{"compound": "Ti5Si3", "space_group": "P63/mcm", "system": "jump of one host Si atom into a neighboring Si vacancy, 3.88 Å jump with fractional vector 0, -0.39, 0.5", "method": "r²SCAN", "remark": "not checked against measurements; not relaxed in its magnetic state; the jump passes through an intermediate minimum", "migration energy Em [eV]": 4.68}